| Crystal | Case | Method | Remark | Result |
|---|---|---|---|---|
| a-Ga-Sn-O (Ga:Sn = 1:1) containing an H_i defect | site average | r2SCAN | a learned potential made the glass; not checked against measurements; only 5 of 12 sites gave a value | Ea,min of the single hop from H on metal to hydroxyl, q = -1 0.52 eV |
| an O vacancy holding one H in amorphous In-Hf-Zn oxide (In:Hf:Zn = 3:1:2) | mean over sites | HSE06 | a learned potential made the glass; not checked against measurements | Ea,min of the single hop from H on metal to hydroxyl, q = +1 1.39 eV; min. hopping barrier (single hop), H moving among metals, charge state +1 1.20 eV |
| interstitial O in amorphous In-Ga-Zn oxide (In:Ga:Zn = 1:2:1) | mean over 3 sites with 2 Ga + 1 Zn around the defect's anion | HSE06 | a learned potential made the glass; not checked against measurements; it may sooner change its charge at some sites; a lower hop is often missed | lowest single-hop barrier (charge -2, the spare oxide ion moves on) 0.78 eV |
| O-site F dopant in amorphous InGaZnO (In/Ga/Zn = 3/1/1) | site average | HSE06 (relaxed in HSE06) | a learned potential made the glass; not checked against measurements; a lower hop is often missed; one hop doesn't show how mobile it is | lowest Em for one F hop, q = +1 1.49 eV |
| O vacancy capturing one H in amorphous In-Sn-O (In:Sn = 5:1) | site average | HISS | a learned potential made the glass; not checked against measurements; in r2SCAN it would probably ionise first at most sites | min. hopping barrier (single hop), H moving among metals, charge state +1 1.61 eV |
| O vacancy capturing one H in amorphous In-Hf-O (In:Hf = 5:1) | site average | DD-PBE0 | a learned potential made the glass; not checked against measurements; in r2SCAN it would probably ionise first at some sites | Ea,min of the single hop from H on metal to hydroxyl, q = +1 1.23 eV; min. hopping barrier (single hop), H moving among metals, charge state +1 1.19 eV |
| substitutional hydrogen on an oxygen site, H_O, in amorphous indium tin zinc oxide (In:Sn:Zn = 3:1:2) | site average | HISS | a learned potential made the glass; not checked against measurements; only 6 of 12 sites gave a value; in r2SCAN it would probably ionise first at some sites | min. hopping barrier (single hop), H moving among metals, charge state +1 1.39 eV |
| hydrogen interstitial (H_i) in a-In-Sn-Zn-O with In:Sn:Zn = 1:1:1 | site average | HISS | a learned potential made the glass; not checked against measurements; in r2SCAN it would probably ionise first at some sites; a larger cell would probably lower r2SCAN's barrier at some sites | min. hopping barrier (single hop), H moving among metals, charge state -1 1.14 eV |
| a-In-Sb-O (In:Sb = 5:1) containing an H_i defect | site average | HISS | a learned potential made the glass; not checked against measurements; only 4 of 12 sites gave a value; a larger cell would probably lower r2SCAN's barrier at most sites | Ea,min of the single hop from H on metal to hydroxyl, q = -1 0.92 eV |
| oxygen vacancy in amorphous In–Al–Zn–O (In:Al:Zn = 3:1:2) | averaged over 3 sites with 2 In and 2 Zn around the O site | HSE06 | a learned potential made the glass; not checked against measurements | minimum single-hop barrier for vacancy migration, q = +2 0.59 eV |
| interstitial H2 molecule in a-InGaZnO of composition In:Ga:Zn = 3:2:1 | mean over sites beside voids | r2SCAN | a learned potential made the glass; not checked against measurements | lowest Em (single H2 hop, q = 0) 0.94 eV |
| a-Sn-Zn-O (Sn:Zn = 1:2) containing an H_i defect | site average | r2SCAN | a learned potential made the glass; not checked against measurements; in r2SCAN it would probably ionise first at some sites | min. hopping barrier (single hop), H moving among metals, charge state -1 0.95 eV |
| F on O's site in amorphous In-Ga-Zn oxide (In:Ga:Zn = 10:1:1) | mean over sites | HSE06 (relaxed in HSE06) | a learned potential made the glass; not checked against measurements; a lower hop is often missed; one hop doesn't show how mobile it is; the sites that gave a value needn't be typical | lowest Em for one F hop, q = +1 1.73 eV |
| a-Ga-Zn-O (Ga:Zn = 1:5) containing an O_i defect | site average | DD-PBE0 | a learned potential made the glass; not checked against measurements; it may sooner change its charge at most sites; a lower hop is often missed | lowest single-hop barrier (charge 0, the O-O bond passes to another pair of O) 1.60 eV |
| O vacancy capturing one H in amorphous In-Ge-O (In:Ge = 5:1) | site average | HISS | a learned potential made the glass; not checked against measurements; in r2SCAN it would probably ionise first at some sites | min. hopping barrier (single hop), H moving among metals, charge state +1 1.40 eV; Ea,min of the single hop from H on metal to hydroxyl, q = +1 1.25 eV |
| interstitial O in amorphous In-Ga oxide (In:Ga = 1:1) | mean over 4 sites with 1 In + 2 Ga around the defect's anion | HSE06 | a learned potential made the glass; not checked against measurements; it may sooner change its charge at some sites; a lower hop is often missed | lowest single-hop barrier (charge -2, the spare oxide ion moves on) 0.91 eV |